According to LAK on r2SCAN geometries, an O atom (bonded to 3 In and 1 Ga; 2.90 Å from the defect) at interstitial H (charge +1; as a hydroxyl; nearest metals Ga at 2.3 Å, Ga at 2.4 Å, Ga at 2.7 Å, Ga at 2.8 Å and In at 2.9 Å) in In-Ga-O in the amorphous phase (In:Ga at. ratio 1:1) (remark: such values missed their lab check; a learned potential made the glass) has a NQCC C_Q for ¹⁷O of -1.76 MHz.